{"formula": "free-standing (-111) slab of monoclinic (P21/c) Hf0.5Zr0.5O2 with 6 cation layers", "case": "Hf and Zr in alternate planes, bare, doped with 1 Ge for Hf per 44 Å² cell, dopants in the outermost cation layer", "xc": "one-shot HSE06 on r²SCAN+rVV10 orbitals and geometries", "remark": "the same calculation in r2SCAN+rVV10 missed its lab check", "segregation energy from the film's middle (negative if favorable) [eV per Ge]": -0.481}